First-principles data

[LDA] IrRhCoNi(11-20) surface (space group R3m), thickness t = 7.9 Å (remark: doubtful: it includes the strain energy of another functional's geometry): γ_surf = 3.29 J/m2